| formula | space group | case | functional | remark | result | experimental value |
|---|---|---|---|---|---|---|
| orthorhombic Ta$_{2}$O$_{5}$ | Pmmn | under uniaxial strain of +2% in the [001] direction | DFT-PBEsol | doubtful: two programs disagree under PBEsol | mean lattice thermal conductivity at 300 K 12.73 W/(m K); mean lattice thermal conductivity at 300 K with a single isotope of each element 12.73 W/(m K) | Ta2O5 (phase not stated): thermal conductivity 0.2 W/(m K) (thin film coating, photothermal displacement) |
| trigonal KLiCdO$_{2}$ | P3m1 | - | DFT-r2SCAN | - | mean lattice thermal conductivity at 300 K 3.468 W/(m K); lattice thermal conductivity across the c axis at 300 K 3.765 W/(m K); lattice thermal conductivity along the c axis at 300 K 2.874 W/(m K); mean lattice thermal conductivity at 300 K with a single isotope of each element 3.497 W/(m K) | - |
| trigonal SnSi$_{5}$C$_{6}$ | P3m1 | (0001) plane strained biaxially by -2.4% | PET-OMat-S+D3(BJ) (machine-learned potential) | - | mean lattice thermal conductivity at 300 K 174.7 W/(m K); lattice thermal conductivity across the c axis at 300 K 223.0 W/(m K); lattice thermal conductivity along the c axis at 300 K 78.19 W/(m K); mean lattice thermal conductivity at 300 K with a single isotope of each element 215.5 W/(m K) | - |
| rhombohedral BiAlO3 | R3c | - | PET-OMat-S (machine-learned potential) | - | mean lattice thermal conductivity at 300 K 4.177 W/(m K); lattice thermal conductivity across the c axis at 300 K 4.000 W/(m K); lattice thermal conductivity along the c axis at 300 K 4.531 W/(m K); mean lattice thermal conductivity at 300 K with a single isotope of each element 4.178 W/(m K) | - |
| La2O3 | R-3c | - | PET-OMat-S (machine-learned potential) | - | mean lattice thermal conductivity at 300 K 5.199 W/(m K); lattice thermal conductivity across the c axis at 300 K 5.482 W/(m K); lattice thermal conductivity along the c axis at 300 K 4.633 W/(m K); mean lattice thermal conductivity at 300 K with a single isotope of each element 5.199 W/(m K) | - |
| zinc-blende ZnSe | F$\bar{4}$3m | shear strain of +1.12% between the [110] and [001] directions | PET-OMat-S (machine-learned potential) | - | mean lattice thermal conductivity at 300 K 15.73 W/(m K); mean lattice thermal conductivity at 300 K with a single isotope of each element 16.56 W/(m K) | unstrained ZnSe (cubic, F-43m): thermal conductivity 18 W/(m K) (single crystal) |
| rhombohedral WSTe | R3m | P = 2 GPa | PET-MAD-S 1.6+D3(BJ) (machine-learned potential) | - | mean lattice thermal conductivity at 300 K 22.64 W/(m K); lattice thermal conductivity across the c axis at 300 K 32.32 W/(m K); lattice thermal conductivity along the c axis at 300 K 3.267 W/(m K); mean lattice thermal conductivity at 300 K with a single isotope of each element 23.82 W/(m K) | - |
| orthorhombic Li$_{2}$SiO$_{3}$ | Cmc2$_{1}$ | - | PET-MAD-S 1.6 (machine-learned potential) | - | mean lattice thermal conductivity at 300 K 12.85 W/(m K); mean lattice thermal conductivity at 300 K with a single isotope of each element 13.03 W/(m K) | - |
| rhombohedral B$_{2}$PSb | R3m | P = 12 GPa | PET-OMAD-S (machine-learned potential) | - | mean lattice thermal conductivity at 300 K 152.5 W/(m K); lattice thermal conductivity across the c axis at 300 K 170.1 W/(m K); lattice thermal conductivity along the c axis at 300 K 117.2 W/(m K); mean lattice thermal conductivity at 300 K with a single isotope of each element 175.8 W/(m K) | - |
| Rb4ZnAs2 | R-3m | - | DFT-r2SCAN | - | mean lattice thermal conductivity at 300 K 0.784 W/(m K); lattice thermal conductivity across the c axis at 300 K 0.863 W/(m K); lattice thermal conductivity along the c axis at 300 K 0.627 W/(m K); mean lattice thermal conductivity at 300 K with a single isotope of each element 0.786 W/(m K) | - |
| cubic Al$_{4}$N$_{3}$P | P$\bar{4}$3m | P = 12 GPa | PET-OMat-S (machine-learned potential) | - | mean lattice thermal conductivity at 300 K 66.71 W/(m K); mean lattice thermal conductivity at 300 K with a single isotope of each element 66.73 W/(m K) | - |
| calcite-type GaBO$_{3}$ | - | under uniaxial strain of +1.6% in the [0001] direction | PET-MAD-S 1.6 (machine-learned potential) | - | mean lattice thermal conductivity at 300 K 13.97 W/(m K); lattice thermal conductivity across the c axis at 300 K 13.56 W/(m K); lattice thermal conductivity along the c axis at 300 K 14.80 W/(m K); mean lattice thermal conductivity at 300 K with a single isotope of each element 14.23 W/(m K) | - |
| tetragonal AlBN$_{2}$ | P$\bar{4}$m2 | - | PET-MAD-S 1.6 (machine-learned potential) | - | mean lattice thermal conductivity at 300 K 101.1 W/(m K); lattice thermal conductivity across the c axis at 300 K 108.8 W/(m K); lattice thermal conductivity along the c axis at 300 K 85.63 W/(m K); mean lattice thermal conductivity at 300 K with a single isotope of each element 103.5 W/(m K) | - |
| tetragonal Be$_{2}$SSe | I$\bar{4}$2d | under uniaxial strain of +0.8% in the [100] direction | PET-OMAD-S+D3(BJ) (machine-learned potential) | - | mean lattice thermal conductivity at 300 K 65.11 W/(m K); lattice thermal conductivity across the c axis at 300 K 64.88 W/(m K); lattice thermal conductivity along the c axis at 300 K 65.56 W/(m K); mean lattice thermal conductivity at 300 K with a single isotope of each element 85.30 W/(m K) | - |
| orthorhombic Al$_{4}$P$_{2}$AsSb | Amm2 | (001) plane strained biaxially by +0.75% | PET-OMat-S+D3(BJ) (machine-learned potential) | - | mean lattice thermal conductivity at 300 K 29.67 W/(m K); mean lattice thermal conductivity at 300 K with a single isotope of each element 30.10 W/(m K) | - |
| half-Heusler VFeSb | - | - | DFT-r2SCAN | - | mean lattice thermal conductivity at 300 K 26.53 W/(m K); mean lattice thermal conductivity at 300 K with a single isotope of each element 26.79 W/(m K) | thermal conductivity 13 W/(m K) (half-Heusler, 298 K) |